DFT results

With DFT-r2SCAN, we obtain for tetragonal B2NbRh5Sc2 in P4/mbm a R(450 nm) of 51 %, a R(550 nm) of 51 %, a R(633 nm) of 50 % and a R(650 nm) of 50 %.
Calculations on tetragonal BaFe2O6Sr in P4/mmm with DFT-HSE06 yield a maximum absolute local magnetic moment on Fe (atomic-sphere integration) of 3.55 μB.
Calculations on Hf2TaIr in P4/mmm with DFT-r2SCAN yield an occupation n_5d per Hf atom of 3.0, a centroid of the occupied Hf 5d PDOS (EF = 0) of -2.40 eV, an occupation n_5d per Ta atom of 4.0, a centroid of the occupied Ta 5d PDOS (EF = 0) of -1.57 eV, an occupation n_5d per Ir atom of 8.0 and a centroid of the occupied Ir 5d PDOS (EF = 0) of -3.38 eV.
With DFT-r2SCAN, we obtain for tetragonal AsIn2Ni8 in P4/mmm an unscreened free-electron (Drude) plasma energy of 2.86 eV, a lowest plasmon energy ħω_pl of 14.66 eV, a plasmonic quality factor −ε1/ε2 at 633 nm of 0.62, a total solar absorptance of an opaque surface of 35 %, a T_lum (film thickness 10 nm) of 29 % and a hyperbolic bandwidth of 0.00 eV.
With DFT-r2SCAN, we obtain for tetragonal Co8LaSi5 in I4/mcm a magnetization M of 0.65 μ_B/atom.
Calculations on tetragonal Mg2Rh5Si2Zn in P4/mbm with DFT-r2SCAN yield an avg. Bader vol. (Mg) of 5.7 Å3, an avg. Bader vol. (Rh) of 20.4 Å3, an avg. Bader vol. (Zn) of 11.8 Å3 and an avg. Bader vol. (Si) of 9.6 Å3.
With DFT-r2SCAN, we obtain for trigonal AlInLa2Ni4 in P-3m1 a bulk modulus B of 80 GPa.
Calculations on trigonal Fe4Pd3Rh2 in P-3m1 with DFT-r2SCAN yield a mean ε2 over 800–2500 nm (interband only, no Drude term) of 27.
Calculations on monoclinic Ge4Ir2La3 in C2/m with DFT-r2SCAN yield an unscreened free-electron (Drude) plasma energy of 2.78 eV, a lowest bare plasma energy over all polarisations of 2.12 eV, a lowest plasmon energy ħω_pl of 14.59 eV, a total solar absorptance of an opaque surface of 49 %, a T_lum (film thickness 10 nm) of 29 % and a hyperbolic bandwidth of 0.00 eV.
Calculations on tetragonal SeZr2 in P4/nmm with DFT-r2SCAN yield a CIELAB lightness L* of 75, a CIELAB a* (+ red, − green) of -1, a CIELAB b* of 4 and a colour coordinate C* (CIELAB) of 4.
Calculations on orthorhombic MnRh5Sc6 in Immm with DFT-r2SCAN yield a Sc–Rh nearest-neighbor distance of 2.76 Å and a Sc–Mn nearest-neighbor distance of 2.84 Å.
With DFT-r2SCAN, we obtain for orthorhombic Co2FeMnP2 in Pmc21 a magnetic polarization J of 0.90 T and a DOS spin polarization at EF of -31 %.
Calculations on orthorhombic Ba3Ga2Ge3 in Cmcm with DFT-r2SCAN yield an avg. Bader vol. (Ba) of 29.8 Å3, an avg. Bader vol. (Ga) of 21.9 Å3 and an avg. Bader vol. (Ge) of 32.0 Å3.
Calculations on tetragonal IrNiRh2 in P4mm with DFT-r2SCAN yield a calculated VBM–CBM gap of 0.00 eV.
With DFT-r2SCAN, we obtain for tetragonal As2CeRh2 in P4/nmm a magnetic polarization J of 0.047 T and a DOS spin polarization at EF of 8 %.
Calculations on rhombohedral H6HfNa2O6 in R-3 with r2SCAN+SOC yield a hole-band spin splitting of 0.00 meV, a valence-band spin-splitting coefficient α of 0.00 eV Å, a conduction band spin-splitting energy of 0.00 meV and a SOC-induced spin-splitting parameter α (conduction band) of 0.00 eV Å.
With DFT-r2SCAN, we obtain for orthorhombic Ag6Sn6Y in Immm an unscreened free-electron (Drude) plasma energy of 4.62 eV, a lowest bare plasma energy over all polarisations of 3.85 eV, a lowest plasmon energy ħω_pl of 11.83 eV, a plasmonic quality factor −ε1/ε2 at 633 nm of 0.54, a total solar absorptance of an opaque surface of 29 % and a T_lum (film thickness 10 nm) of 18 %.
With r2SCAN+rVV10, we obtain for orthorhombic InSb3 in Amm2 a V/N of 29.5 Å^3/atom.
Calculations on trigonal Cu2GdHoO4 in P-3m1 with DFT-r2SCAN yield a net moment μ_net not counting the holmium 4f electrons of 0.00 μB per formula unit.
Calculations on monoclinic H2O4SiYb in P21/c with r2SCAN+rVV10 yield an occupation n_3p per Si atom of 0.7, a barycentre of the filled part of the Si 3p band referenced to the valence band edge Ev of -8.74 eV, an occupation n_2p per O atom of 4.4 and a barycentre of the filled part of the O 2p band referenced to the valence band edge Ev of -7.45 eV.
With r2SCAN+rVV10, we obtain for triclinic C30H18CuN2O8Re2S10 in P-1 an avg. Bader vol. (N) of 12.6 Å3, an avg. Bader vol. (H) of 5.8 Å3, an avg. Bader vol. (Cu) of 14.6 Å3, an avg. Bader vol. (Re) of 11.7 Å3, an avg. Bader vol. (C) of 10.6 Å3 and an avg. Bader vol. (O) of 17.9 Å3.
With DFT-r2SCAN, we obtain for Mg2InSi in P21/m an occupation n_5s per In atom of 1.4, a centroid of the occupied In 5s PDOS (EF = 0) of -5.58 eV, an occupation n_5p per In atom of 2.6, a centroid of the occupied In 5p PDOS (EF = 0) of -3.45 eV, an occupation n_3p per Si atom of 3.8 and a centroid of the occupied Si 3p PDOS (EF = 0) of -2.97 eV.
With r2SCAN+rVV10, we obtain for triclinic C13H13IO4S in P-1 an E_hull of 234 meV atom⁻¹, an atomization energy per atom of 4.80 eV/atom, a calculated density of 1.92 g/cm^3 and a SOC-corrected formation energy of -0.223 eV/atom.
With r2SCAN+U+rVV10, we obtain for triclinic F8Ge2V in P-1 an effective mass of electrons at an angle of 4° to the crystallographic a axis of 37 m₀.
With DFT-r2SCAN, we obtain for ZrMnSi2 in Immm a bulk modulus B of 134 GPa.
Calculations on Na2Ho2B2TeO10 in P21/c with DFT-r2SCAN yield a 46 component of the elastic stiffness tensor in Voigt notation of 3.0 GPa.
Calculations on tetragonal Mo4RuV5 in P4/mmm with DFT-r2SCAN yield a V/N of 14.1 Å^3/atom.
With r2SCAN+U, we obtain for monoclinic FO4V2 in Cc a CBM effective mass of 2.60 m₀.
With DFT-r2SCAN, we obtain for orthorhombic La2MnN5Ta in Cmc21 a magnetization M of 0.03 μ_B/atom.
Calculations on hexagonal CLu5Si3 in P63/mcm with DFT-r2SCAN yield a ρλ along the worst axis of 46.4 ×10⁻¹⁶ Ω m².
With DFT-r2SCAN, we obtain for tetragonal BaCs2O12P4 in I-4 a mn* parallel to the (001) plane of 0.53 m₀ and a c-axis electron effective mass of 0.56 m₀.
With DFT-r2SCAN, we obtain for rhombohedral As4PS3Y8 in R-3m a modulus of rigidity of 60.3 GPa, a Young modulus of 147 GPa, a transverse contraction ratio of 0.22, a calculated density of 5.11 g/cm^3, an incompressibility K of 88.0 GPa and an A^U of 0.55.